Simulation summary

crystal; symmetry; theory; result
C24H32FeN2O10; P-1; r²SCAN+rVV10; "minimum H–O interatomic distance 0.98 angstrom; minimum H–C interatomic distance 1.08 angstrom; minimum C–O interatomic distance 1.25 angstrom; minimum N–C interatomic distance 1.33 angstrom; nearest-neighbour C–C distance 1.37 angstrom; minimum Fe–O interatomic distance 2.01 angstrom"
PbCo3(CO3)4; R32; r²SCAN+U; "minimum C–O interatomic distance 1.28 angstrom; minimum Co–O interatomic distance 2.04 angstrom; minimum Pb–O interatomic distance 2.51 angstrom"
FeSc2NpO8; Cmmm; r²SCAN+U; "minimum Fe–O interatomic distance 1.95 angstrom; minimum Np–O interatomic distance 1.98 angstrom; minimum Sc–O interatomic distance 2.02 angstrom"
Sr2AlGe; P21/m; r²SCAN; "minimum Al–Ge interatomic distance 2.62 angstrom; minimum Sr–Ge interatomic distance 3.32 angstrom"
CH6Br3CaN3; Pnma; r²SCAN+rVV10; "minimum N–H interatomic distance 1.01 angstrom; minimum C–N interatomic distance 1.33 angstrom; minimum H–Br interatomic distance 2.44 angstrom; minimum Ca–Br interatomic distance 2.87 angstrom"
Gd6UO12; R-3; r²SCAN; "minimum U–O interatomic distance 2.09 angstrom; minimum Gd–O interatomic distance 2.25 angstrom"
SrLa4Sb5; Immm; r²SCAN+rVV10; "minimum La–Sb interatomic distance 3.21 angstrom; minimum Sr–Sb interatomic distance 3.28 angstrom"
Zr2Mn3Ni; R-3m; r²SCAN; "minimum Mn–Ni interatomic distance 2.53 angstrom; minimum Zr–Mn interatomic distance 2.94 angstrom"
La2Rh3Ga5; Ibam; r²SCAN; "minimum Rh–Ga interatomic distance 2.51 angstrom; minimum La–Ga interatomic distance 3.15 angstrom"
HfNi14Ga; P4/mmm; r²SCAN; "nearest-neighbour Ni–Ni distance 2.43 angstrom; minimum Hf–Ni interatomic distance 2.51 angstrom; minimum Ni–Ga interatomic distance 2.51 angstrom"
Sr4MgSi2N6; Fddd; r²SCAN; "minimum Si–N interatomic distance 1.73 angstrom; minimum Mg–N interatomic distance 2.16 angstrom; minimum Sr–N interatomic distance 2.51 angstrom"
TaRuRhPt; Pmmm; r²SCAN; "minimum Rh–Pt interatomic distance 2.72 angstrom; minimum Ta–Ru interatomic distance 2.72 angstrom"
Cu2Ta4O11; C2/c; r²SCAN; "minimum Cu–O interatomic distance 1.86 angstrom; minimum Ta–O interatomic distance 1.91 angstrom"
Li4Au2PbGe; P-4m2; r²SCAN; "minimum Au–Ge interatomic distance 2.65 angstrom; minimum Li–Au interatomic distance 2.65 angstrom; nearest-neighbour Li–Li distance 2.66 angstrom; minimum Li–Pb interatomic distance 2.91 angstrom"
Nb2Co3Ga2; R3m; r²SCAN; "minimum Nb–Co interatomic distance 2.46 angstrom; minimum Co–Ga interatomic distance 2.47 angstrom"
HoIn; Pm-3m; r²SCAN; minimum Ho–In interatomic distance 3.22 angstrom
Ca2GeTe3; Immm; r²SCAN+rVV10; "minimum Ge–Te interatomic distance 3.04 angstrom; minimum Ca–Te interatomic distance 3.11 angstrom"
NaGdCu2F8; I422; r²SCAN; "minimum Cu–F interatomic distance 1.89 angstrom; minimum Gd–F interatomic distance 2.31 angstrom; minimum Na–F interatomic distance 2.40 angstrom"
TiFeGe; Amm2; r²SCAN; "minimum Fe–Ge interatomic distance 2.39 angstrom; minimum Ti–Ge interatomic distance 2.62 angstrom"
LaMg5Pd2; Immm; r²SCAN; "minimum Mg–Pd interatomic distance 2.68 angstrom; minimum La–Pd interatomic distance 3.17 angstrom"
Ba5As3H; P63/mcm; r²SCAN+rVV10; "minimum Ba–H interatomic distance 3.01 angstrom; minimum Ba–As interatomic distance 3.25 angstrom"
Y6SbAs2S3; C2/m; r²SCAN; "minimum Y–S interatomic distance 2.78 angstrom; minimum Y–As interatomic distance 2.85 angstrom; minimum Y–Sb interatomic distance 2.98 angstrom"
SrAg2Al2; I4/mmm; r²SCAN; "minimum Ag–Al interatomic distance 2.63 angstrom; minimum Sr–Ag interatomic distance 3.40 angstrom"
Be2InO2(PO4); C2/c; r²SCAN; "minimum P–O interatomic distance 1.51 angstrom; minimum Be–O interatomic distance 1.57 angstrom; minimum In–O interatomic distance 2.14 angstrom"
Sr3Pd3Si; C2/m; r²SCAN; "minimum Pd–Si interatomic distance 2.42 angstrom; nearest-neighbour Pd–Pd distance 2.76 angstrom; minimum Sr–Pd interatomic distance 3.03 angstrom"
LaZr3N4; P63/mmc; r²SCAN; "minimum Zr–N interatomic distance 2.25 angstrom; minimum La–N interatomic distance 2.61 angstrom"
La4CoRh; C2/m; r²SCAN; "minimum La–Co interatomic distance 2.77 angstrom; minimum La–Rh interatomic distance 2.86 angstrom"
Ag3GeF6; Pnnm; r²SCAN; "minimum Ge–F interatomic distance 1.79 angstrom; minimum Ag–F interatomic distance 2.43 angstrom"
DyFeTeO6; P-31c; r²SCAN+U; "minimum Te–O interatomic distance 1.92 angstrom; minimum Fe–O interatomic distance 2.02 angstrom; minimum Dy–O interatomic distance 2.30 angstrom"
TmZnSn2; P4/nmm; r²SCAN; "minimum Zn–Sn interatomic distance 2.79 angstrom; nearest-neighbour Sn–Sn distance 3.04 angstrom; minimum Tm–Sn interatomic distance 3.11 angstrom"
FeNiGe; P63/mmc; r²SCAN; "minimum Ni–Ge interatomic distance 2.35 angstrom; nearest-neighbour Fe–Fe distance 2.54 angstrom"
Sr2MgAu4Zn3; P-4m2; r²SCAN; "minimum Au–Zn interatomic distance 2.57 angstrom; minimum Mg–Au interatomic distance 2.70 angstrom; minimum Sr–Au interatomic distance 3.39 angstrom"